Simulation summary

Crystal & Symmetry & Case & Theory & Result \\
\hline
NiSc$_4$B$_6$ & Cmmm & - & DFT (r2SCAN) & formation energy -0.8 eV per atom \\
PdFe$_2$ & I4/mmm & - & G0W0@PBEsol & lifetime of electrons at 2 eV by G0W0 from PBEsol 1.8 fs; inelastic mean free path of electrons at 2 eV by G0W0 from PBEsol 0.7 nm; inelastic mean free path of electrons at 5 eV by G0W0 from PBEsol 1.2 nm; lifetime of holes at 2 eV by G0W0 from PBEsol 2.9 fs; inelastic mean free path of holes at 2 eV by G0W0 from PBEsol 0.6 nm; ratio of majority to minority electrons' paths at 2 eV by G0W0 from PBEsol 30.4 \\
Mo$_4$O$_7$F & P1 & - & DFT (r2SCAN) & bulk modulus 240 GPa \\
Al$_4$In$_5$P$_9$ & I$\bar{4}$m2 & - & TASK & calculated band gap 2.5 eV \\
Pt$_4$BaSi$_6$P$_6$ & R$\bar{3}$ & - & r²SCAN+rVV10 & formation energy -0.8 eV per atom \\
Dy4Mg2ZrGeO12 & P-1 & - & DFT (r2SCAN) & volume 12 Å³ per atom \\
Ti2CN & I41/amd & - & DFT (r2SCAN) & bulk modulus 281 GPa \\
BaY2Au2ZnSb4 & I-42d & - & hybrid DFT (HSE06) & calculated least direct gap 0.17 eV \\
Ti$_5$O$_9$ & C2/m & - & DFT (r2SCAN) & shear modulus 83 GPa; Young's modulus 214 GPa \\
ZnCdGe$_2$As$_4$ & I$\bar{4}$ & - & DFT (r2SCAN) & lattice thermal conductivity along a at 300 K by the Boltzmann equation in r2SCAN 10.10 W/(m K); lattice thermal conductivity along b at 300 K by the Boltzmann equation in r2SCAN 10.10 W/(m K); lattice thermal conductivity along c at 300 K by the Boltzmann equation in r2SCAN 10.34 W/(m K); free path beyond which half of the heat is carried at 300 K by the Boltzmann equation in r2SCAN 229.7 nm; mean lattice thermal conductivity with one isotope of each element at 300 K by the Boltzmann equation in r2SCAN 10.36 W/(m K); share of the heat-carrying phonons' scattering that is by four-phonon collisions at 300 K by the Boltzmann equation in r2SCAN 9.7 % \\
RhGe & Pnma & spin-orbit: if heavy & anisotropic Eliashberg theory in r²SCAN & superconducting temperature by anisotropic Eliashberg theory in r2SCAN, with any correction for spin-orbit coupling 2.4 K \\
LuV(BO3)2 & #148 & - & r²SCAN+U & density 5.65 g/cm³; energy above competing phases 12 meV/atom \\
MoWTe$_4$ & Pmma & temperature: 600, bands: hse06, carriers: holes, doping: 19 & perturbation theory (r²SCAN) & electronic permittivity, as AMSET was given it 14.0 \\
CuBiTe$_2$ & P3m1 & temperature: 300, bands: hse06, carriers: holes, doping: 19 & AMSET without the carriers' screening of phonons (r²SCAN's bands fitted to HSE06's, with spin-orbit coupling) & mobility of holes at 300 K by AMSET 152 cm²/(V s); mobility of holes at 300 K by AMSET along the second-best axis 197 cm²/(V s); share of polar phonons in the pure crystal's scattering of holes at 300 K 94 %; rate at which polar phonons scatter holes in the pure crystal at 300 K 50.7 per ps; mobility with 10¹⁹ holes per cm³ at 300 K by AMSET 141 cm²/(V s); conductivity with 10¹⁹ holes per cm³ at 300 K by AMSET 235 S/cm \\
LaIrO3 & Pnma & - & DFT (r2SCAN) & density 9.89 g/cm³; energy above competing phases 75 meV/atom; cohesive energy 6.15 eV/atom \\
BeZn$_2$HgSe$_4$ & I$\bar{4}$2m & (102) facet & r²SCAN+rVV10 & surface energy 0.5 J/m² \\